First-principles data

monoclinic CrPd2Cu2 (space group C2/m, monoclinic) | r²SCAN | E_form -0.09 eV/atom
hexagonal HfNb2B6 (space group P6/mmm, hexagonal) | r²SCAN | hyperbolic window width 0.00 eV | average interband dielectric loss factor ε″ over the 800–2500 nm band 33
orthorhombic Sc2MgMo (space group Pmmm, orthorhombic) | r²SCAN | imaginary part of the dielectric constant due to interband transitions at 0.5 eV 71 | imaginary part of the dielectric constant due to interband transitions at 0.75 eV 63 | imaginary part of the dielectric constant due to interband transitions at 1 eV 31 | imaginary part of the dielectric constant due to interband transitions at 1.25 eV 20 | imaginary part of the dielectric constant due to interband transitions at 1.5 eV 16 | imaginary part of the dielectric constant due to interband transitions at 2 eV 16
orthorhombic Mg2HfPd2 (space group Cmmm, orthorhombic) | r²SCAN | CIELAB lightness L* 76 | CIELAB a* 7 | b* 8 | C* (CIELAB color) 10
orthorhombic Pr3NS3 (space group Pnma, orthorhombic) | r²SCAN | avg. Bader charge (Pr) 1.95 e | avg. Bader charge (N) -1.72 e | avg. Bader charge (S) -1.38 e
monoclinic BaBi2 (space group P2_1/m, monoclinic) | r²SCAN+rVV10 | Bi–Bi nearest-neighbor distance 3.08 Å | closest Ba–Bi contact distance 3.60 Å
tetragonal LaCuBi2 (space group P4/nmm, tetragonal) | r²SCAN+rVV10 | avg. Bader charge (La) 1.46 e | avg. Bader charge (Cu) -0.18 e | avg. Bader charge (Bi) -0.64 e
Ti4ZnGe7 (space group I-4m2) | r²SCAN | Ti 3d contribution to N(EF) in states per eV per Ti atom 0.83 | Zn 3d contribution to N(EF) in states per eV per Zn atom 0.018 | Ge 4s contribution to N(EF) in states per eV per Ge atom 0.010 | Ge 4p contribution to N(EF) in states per eV per Ge atom 0.11